Calculated properties

Crystal; Symmetry; System; Theory; Remark; Result
Ru; P6_3/mmc, no. 194; hop of a single Zr impurity into an adjacent Ru vacancy, migration path of 2.64 Å, initial-to-final site vector (0.33, 0.67, 0.5) in crystal coordinates; RPBE; not checked against measurements; migration energy E_m 0.40 eV
a-InGaZnO4 (cooling rate 3 K/ps); -; Zn atom (bonded to 4 O at 1.91 to 2.05 Å), no defects, quench #2; r²SCAN; "such values missed their lab check; a learned potential made the glass"; "⁶⁷Zn quadrupolar coupling constant C_Q -17.8 MHz; electric field gradient asymmetry parameter 0.49"
gaseous Nb(OMe)2⁺; -; triplet, cation of: dimethoxoniobium; B2GP-PLYP-D3(BJ)//ωB97X-D3(BJ); the singlet is spin-contaminated, so the true gap is probably about twice this; E(singlet) − E(triplet) 0.24 eV
Si2Cl6(ads) → 2 SiCl3(ads) on NbSi2(10-12) with Si termination; -; -; r2SCAN+rVV10//rev-vdW-DF2; not checked against measurements; Δ_rE for separately adsorbed species -1.13 eV
clean Ru(0001) vs. methylated amorphous SiO2 as a proxy for SiOCH, with Si-CH3 and OH densities of 2.8 and 1.4 nm⁻²; -; "initial uptake of tricarbonyl(1,3-cyclohexadiene)ruthenium after the inhibitor acetylacetone (enol) (100 Pa; a full layer wherever it stays), precursor pressure at the surface 10 Pa"; transition-state theory on r2SCAN+rVV10 (no better than guessing on published processes); "this method missed its lab check on sticking probabilities; first steps on ideal surfaces, not a film's selectivity; one patch of a glass that a learned potential made; the limits are for a further step that takes 1 s or no time; the slab may have a lower form; this approach missed its lab check on selectivity; uptake on Ru(0001) is rough"; "log10 uptake-rate ratio, Ru(0001) over SiOCH, at 150 °C (lower bound) -0.5; log10 uptake-rate ratio, Ru(0001) over SiOCH, at 250 °C (lower bound) -0.4; log10 uptake-rate ratio, Ru(0001) over SiOCH, at 350 °C (lower bound) -0.2; upper limit of the log10 uptake-rate ratio Ru(0001)/SiOCH at 150 °C 0.5; upper limit of the log10 uptake-rate ratio Ru(0001)/SiOCH at 250 °C 1.7; upper limit of the log10 uptake-rate ratio Ru(0001)/SiOCH at 350 °C 1.3"
(001)Si/SiO2 structure; -; "Si atom (bonded to 3 O at 1.61 to 1.62 Å and 1 Si at 2.32 Å; 1.4 Å from the defect's centre; 5.1 Å into the amorphous SiO2 from the interface) at an O vacancy (charge 0; 5.3 Å into the amorphous SiO2 from the interface) in a stack"; PBEsol ΔSCF on HSE06 geometries; "atoms' shifts narrowly missed their lab check; one small model of the interface; the frozen core made Si's shifts 12% too large in test molecules; includes this model's interface dipole"; "Si 2p core-level shift relative to the mean binding energy inside defect-free Si 3.06 eV; Si 2p ΔBE (initial-state part, ref. mean BE inside the Si without the defect) 1.06 eV; screening contribution to the Si 2p binding-energy shift with respect to the average inside the silicon without the defect 2.00 eV"
AlF adsorbed on Al-terminated γ-TiAl(110); -; -; RPBE//rev-vdW-DF2; the same calculation in rev-vdW-DF2 missed its lab check on binding energies; "harmonic Gibbs free energy of adsorption at 10 Pa and 200 °C -0.74 eV; harmonic Gibbs free energy of adsorption at 10 Pa and 300 °C -0.51 eV; harmonic Gibbs free energy of adsorption at 10 Pa and 400 °C -0.29 eV"
Hf0.5Zr0.5O2:(Y,Ta) in the polar Pca2₁ phase, on 3.12% and 3.12% of cation sites respectively; -; fully relaxed, single Hf15Zr15YTaO64 SQS; r²SCAN; -; "mean static dielectric constant at fixed strain 24.0; static dielectric constant along the long a axis at fixed strain 20.8; κ along b (static, fixed strain) 26.2; static dielectric constant along the polar c axis at fixed strain 25.0"
SiO2(101) surface (α-cristobalite) bearing 4.9 OH/nm² as single silanols; -; "reaction Zr-O-H* + HfCl4 → Zr-O-HfCl3* + HCl (next cycle's ligand exchange; following O-H* + ZrCl4 → O-ZrCl3* + HCl and then O-ZrCl3* + H2O → O-ZrCl2(OH)* + HCl and then O-ZrCl2(OH)* + H2O → O-ZrCl(OH)2* + HCl and then O-ZrCl(OH)2* + H2O → O-Zr(OH)3* + HCl; the grafted Zr is bonded to one O and one OH of the surface), surface supercell of 1.63 nm²"; r2SCAN+rVV10; not checked against measurements; "E_ads before reaction (negative = bound) -2.10 eV; E(separated products) − E(separated reactants) -0.65 eV; energy of the separated products relative to the separated reactants, at the best site found -0.73 eV; energy change from separated reactants to products still adsorbed on the surface -0.88 eV; desorption energy E_des (gaseous product) 0.23 eV"
gas-phase dissociative ionization e⁻ + GeMe3(SiCl3) → GeMe2(SiCl3)⁺ + CH3 + 2 e⁻; -; -; B2GP-PLYP-D3(BJ)//ωB97X-D3(BJ); not checked against measurements; thermodynamic threshold (T = 0 K) 10.14 eV
reaction Rh(C2H4)2(Cp)* + O* → Rh(cyclo[CCHCHCHCH])(C2H4)2* + OH* on Rh(211); -; -; r2SCAN+rVV10//rev-vdW-DF2; "this method puts whole depositions too far uphill; the slab's lower magnetic state isn't used"; Δ_rE for separately adsorbed species -1.70 eV
gas-phase dissociative ionization e⁻ + ScH(vinyl)2 → ScH(vinyl) + C2H3⁺ + 2 e⁻; -; -; r2SCAN-D4//ωB97X-D3(BJ); not checked against measurements; thermodynamic threshold (T = 0 K) 12.20 eV
Pt(CO) → Pt + CO (gas phase); -; -; PBE0-D3(BJ)//ωB97X-D3(BJ); "not checked against measurements; includes a large, rough spin-orbit shift; a ground state's spin is unsure"; bond dissociation energy D_0 2.96 eV
single Ru adatom on a 1-ML pseudomorphic Pd overlayer on Mo(110); -; -; RPBE; "the same calculation in r2SCAN+rVV10 missed its lab check on metal adatoms; the added element's arrangement is assumed"; adsorption energy relative to the free atom (negative = bound) -2.882 eV
amorphous mixed oxide of indium, gallium and zinc in the atomic proportions 1:1:2; -; "O atom (neighbours Zn at 1.96 Å (which has 3 O), Zn at 2.07 Å (5 O), In at 2.11 Å (5 O), Zn at 2.16 Å (5 O), In at 2.63 Å (6 O); 2.66 Å from the defect) at interstitial H (charge -1; as H on metal; nearest metals Zn at 1.7 Å, Zn at 1.7 Å, Zn at 2.7 Å, In at 2.9 Å and Zn at 3.0 Å)"; LAK ΔSCF on r2SCAN geometries; "not checked against measurements; a learned potential made the glass; usually not the lowest form at this charge; without the cell's charged background, about 0.2 eV higher per unit of positive charge"; ΔBE(O 1s) relative to the O mean in the defect-free film -0.25 eV
TiAl3; I4/mmm; Zn on Ti's site, rich limits set by the pure elements or spontaneous vacancies, ignoring other compounds; r²SCAN; not checked against measurements; "dissolution energy of Zn from bulk Zn (Ti-rich) 2.53 eV; dissolution energy of Zn from bulk Zn (Al-rich) 0.80 eV"